First-principles data

Crystal	Symmetry	Case	Theory	Remark	Result
η′-Cu6Sn5	-	at 300 K	r2SCAN meta-GGA	-	median mean free path of heat-carrying phonons 19 nm; median velocity of the phonons responsible for heat conduction 2.1 km s⁻¹; thermal-conductivity-weighted median phonon lifetime 8.2 ps
Sr2YTaO6	P21/c	holes	r2SCAN + SOC	The holes are so heavy that they may hop rather than move in bands, which the calculation assumes	Seebeck coefficient at 300 K and a carrier concentration of 1e+18 cm⁻³ 801 μV K⁻¹; Seebeck coefficient at 300 K and a carrier concentration of 1e+19 cm⁻³ 603 μV K⁻¹; Seebeck coefficient at 300 K and a carrier concentration of 1e+20 cm⁻³ 405 μV K⁻¹; Seebeck coefficient at 300 K and a carrier concentration of 1e+21 cm⁻³ 208 μV K⁻¹
CFKO3Sr	P-6m2	-	r2SCAN meta-GGA	signs depend on the cell's orientation	piezoelectric coefficient e22 -0.48 C m⁻²
SrBi2Ta2O9	I4/mmm	-	r2SCAN meta-GGA	has imaginary modes	minimum phonon frequency (negative if imaginary) -109 1/cm; highest phonon frequency ω_max 965 1/cm; highest zone-center longitudinal optical phonon frequency 785 1/cm
B6CrInO18Sr6	R-3	at 600 K	r2SCAN+U	-	frequency at which the normalised accumulated lattice thermal conductivity reaches 50% 56 1/cm; frequency at which the normalised accumulated lattice thermal conductivity reaches 90% 149 1/cm
Cd3O5Si	P4/nmm	free carriers (electrons)	HSE06 + SOC	-	Seebeck coefficient at 300 K and a carrier concentration of 1e+18 cm⁻³ -337 μV K⁻¹; Seebeck coefficient at 300 K and a carrier concentration of 1e+19 cm⁻³ -155 μV K⁻¹; Seebeck coefficient at 300 K and a carrier concentration of 1e+20 cm⁻³ -42 μV K⁻¹
As4BeGe2Zn	I-42m	-	HSE06 + SOC	-	a-axis Seebeck coefficient αa (undoped, T = 300 K) -249 μV K⁻¹; a-axis Seebeck coefficient αa (undoped, T = 600 K) -185 μV K⁻¹; a-axis Seebeck coefficient αa (undoped, T = 900 K) -138 μV K⁻¹; intrinsic Seebeck coefficient along the c axis at 300 K -346 μV K⁻¹; intrinsic Seebeck coefficient along the c axis at 600 K -187 μV K⁻¹; intrinsic Seebeck coefficient along the c axis at 900 K -120 μV K⁻¹
CaClHO	P63mc	-	r2SCAN meta-GGA	-	root-mean-square displacement of Ca along one axis at 298 K 0.111 Å; root-mean-square displacement of O along one axis at 298 K 0.108 Å; root-mean-square displacement of H along one axis at 298 K 0.185 Å; root-mean-square displacement of Cl along one axis at 298 K 0.118 Å
AuLa3O6	P2/m	-	r2SCAN meta-GGA	-	highest longitudinal-optic (LO) polar mode frequency 660 1/cm
swedenborgite Be4NaO7Sb	-	free carriers (electrons)	HSE06 + SOC	-	Seebeck coefficient at 600 K and a carrier concentration of 1e+18 cm⁻³ -575 μV K⁻¹; Seebeck coefficient at 600 K and a carrier concentration of 1e+19 cm⁻³ -380 μV K⁻¹; Seebeck coefficient at 600 K and a carrier concentration of 1e+20 cm⁻³ -201 μV K⁻¹; Seebeck coefficient at 600 K and a carrier concentration of 1e+21 cm⁻³ -63 μV K⁻¹
InS6ScY2	R3	-	r2SCAN meta-GGA	-	rms vibrational amplitude of sulfur in the c direction at 298 K 0.105 Å; rms thermal displacement of S atoms normal to the c axis at 298 K 0.098 Å
O9V2Zn4	P21	hole carriers	r2SCAN + SOC	-	Seebeck coefficient at 900 K and a carrier concentration of 1e+18 cm⁻³ 762 μV K⁻¹; Seebeck coefficient at 900 K and a carrier concentration of 1e+19 cm⁻³ 564 μV K⁻¹; Seebeck coefficient at 900 K and a carrier concentration of 1e+20 cm⁻³ 365 μV K⁻¹; Seebeck coefficient at 900 K and a carrier concentration of 1e+21 cm⁻³ 162 μV K⁻¹
CaS8Si2Y2	Cc	at 300 K	r2SCAN meta-GGA	-	frequency at which the normalised accumulated lattice thermal conductivity reaches 50% 40 1/cm; frequency at which the normalised accumulated lattice thermal conductivity reaches 90% 137 1/cm
TbAl2Ge2	P-3m1	-	r2SCAN meta-GGA	-	energy of the highest-frequency phonon mode 40 meV
Rb3NpO4(OH)2·3H2O	C2/c	-	r2SCAN meta-GGA	-	mean energy of the longitudinal polar phonons 36 meV
Ca2MgO3	P-3m1	hole carriers	HSE06 + SOC	-	Seebeck coefficient at 300 K and a carrier concentration of 1e+18 cm⁻³ 558 μV K⁻¹; Seebeck coefficient at 300 K and a carrier concentration of 1e+19 cm⁻³ 363 μV K⁻¹; Seebeck coefficient at 300 K and a carrier concentration of 1e+20 cm⁻³ 195 μV K⁻¹; Seebeck coefficient at 300 K and a carrier concentration of 1e+21 cm⁻³ 97 μV K⁻¹